Crystal, Case, Method, Remark, Segregation energy relative to a substitutional site in bulk Ru (negative = favorable segregation) [eV]
Ag impurity at the (21-31) twin boundary of hcp Ru, "Ru substitutional site, 2.4 Å off the boundary plane, 1 solute/0.93 nm²", r²SCAN, this method missed its lab check, -0.44